DFT results

According to DFT (r2SCAN), the (110) surface of AuCu2Zn (Pmmm) (17.4 Å film) has a surface energy of 1.15 J/m2.
According to DFT (PBEsol), a (001) surface slab of Ba1 Mg1 S2 (roughly 9 angstroms thick, using the ordered phase's crystallographic axes, outermost barium atoms replaced by strontium) has an ionization energy of 4.73 eV.
At the DFT (r2SCAN) level, Ge(Al) (next to 6 Al and 6 V) in Al3 V2 (P4/m, #83) (substituted fraction x = 1/18) shows a substitution energy of 0.38 eV.
At the mBEEF level, a (100)-oriented surface of As2 Cu1 Lu1 (P4/nmm, #129) (5.7 Å thick film) shows a work function of 4.70 eV.
At the SevenNet-l3i5 (machine-learned potential) level, V(Nb) (q = 0) in Au1 Nb1 Ru1 (Cmcm, #63) (36 atoms per supercell, pure elements as reference) shows a formation energy of 2.43 eV.
According to TASK, a (100)-oriented surface of Ag1 Ge2 Hf1 (P4/nmm, #129) (5.8 Å thick film) has a density of states within about 0.2 eV of the Fermi level of 0.526 states/eV per atom.
At the vdW-DF-cx level, Cd(Ga) in Nb2GaC MAX phase (P63/mmc, #194) (substituted fraction x = 1/8) (remark: doubtful: it includes the strain energy of another functional's geometry) shows a substitution energy of 0.90 eV.
At the PET-MAD-S 1.6 (machine-learned potential) level, V(Ag) (q = 0) (site 1 of 2) in Ag1 Ba2 (P31m, #157) (Ba-rich environment, 27 atoms per supercell) shows a formation energy of 0.61 eV.
According to BEEF-vdW, K1 O3 Tc1 (P21/m, #11) (remark: doubtful: it includes the strain energy of another functional's geometry) has a formation energy of -1.69 eV/atom.
According to SOGGA11, V(Cd) (q = 0) (site 6 of 7) in Cd7 S2 Se6 Sn1 (Cm, #8) (32 atoms per supercell, pure elements as reference) (remark: doubtful: it includes the strain energy of another functional's geometry) has a formation energy of 1.60 eV.
At the DFT (r2SCAN) level, Ga1 Hf1 Tl2 (Fmmm, #69) shows a volume of 21.6 Å³/atom.
At the DFT (r2SCAN) level, Ir(Si) in cubic perovskite SrSiO3 (Ir doping level: 25%) shows a lattice constant a of 3.737 Å, a mean distance from the doped site to its 6 nearest neighbours of 1.994 Å and a change in volume per atom of 6.617 %.
At the PBEsol+DMFT level, Heusler-type Mn3Si shows a largest lasting moment of a d shell in the paramagnet of 2.233 μB and a largest instantaneous moment of a d shell of 2.705 μB.
At the vdW-DF-cx level, S substituting for Se (site 1 of 4) in HfSn3Se8 (P-1) (1 in 16) shows a calculated gap between filled and empty levels of 0.000 eV.
At the PET-MAD-S 1.6 (machine-learned potential) level, Al2 Ga2 P1 Sb3 (Cm, #8) shows a bulk modulus of 56 GPa.
At the DFT (r2SCAN) level, Cd substituting for In (site 1 of 2) in InGaN2 (Cc) (1 in 12) (remark: doubtful: the moment doesn't fit the electron count, so bands are partly filled on this k-mesh) shows a net spin moment of the cell of 0.529 μB and a largest spin moment on one atom of 0.125 μB.
According to SevenNet-l3i5 (machine-learned potential), Mo8 Nb3 W5 (Cmmm, #65) has a bulk modulus of 250 GPa.
According to DFT (PBEsol), Mn1 Nb1 O6 Zn2 (P1, #1) has a bulk modulus of 164 GPa.
At the DFT (PBEsol) level, a (001)-oriented surface of Rh1 Ti2 (I4/mmm, #139) (4.8 Å thick film) shows a calculated band gap of 0.00 eV. As measured, bulk Rh1 Ti2 (phase not stated) has a band gap of 0 eV (a metal, no gap).
At the hybrid DFT (HSE06) level, BaSrAgB2S6 (Cm) shows a density of states within about 0.4 eV of the Fermi level of 0.075 states/eV per atom.
According to PBEsol+D3(BJ), a (110)-oriented surface of ordered Mg0.5Zn0.5Te (I-42d, #122) (6.7 Å thick film) has an ionization energy of 5.54 eV.
According to HISS, Hf substituting for Sc in ScIrCoIn (F-43m) (1 in 8) (remark: doubtful) has a spin polarisation near the Fermi level of -12.38 %, a net spin moment of the cell of 7.349 μB and a largest spin moment on one atom of 1.751 μB.
At the DFT (PBEsol) level, P(Sb) (q = 0) in Ba2 P1 Sb2 Sc2 (I4/mmm, #139) (cell size N_atoms = 35) shows a density of states within about 0.4 eV of the Fermi level of 0.765 states/eV per atom.
According to r2SCAN+rVV10, As(In) in In1 Sb1 (P3m1, #156) (substituted fraction x = 1/18) (remark: doubtful: it includes the strain energy of another functional's geometry) has a substitution energy of 1.55 eV.